{"compound": "PbO", "space_group": "P6₃mc", "system": "antimony substituting for lead (site 2 of 2), sublattice concentration 1/16", "method": "rVV10", "energy of substitution [eV]": 0.58}
{"compound": "YSi₂", "space_group": "P6/mmm", "system": "zinc substituting for silicon, sublattice concentration 1/16", "method": "SCAN", "remark": "doubtful: it includes the strain energy of another functional's geometry", "energy of substitution [eV]": -1.00}
{"compound": "rock-salt HfC", "space_group": "Fm3̄m", "system": "bismuth substituting for hafnium, sublattice concentration 1/16", "method": "r²SCAN", "energy of substitution [eV]": 8.38}
{"compound": "InSc₃O₂", "space_group": "Pmmn", "system": "cadmium substituting for indium, sublattice concentration 1/4", "method": "PET-OMat-S (machine-learned potential)", "energy of substitution [eV]": 0.35}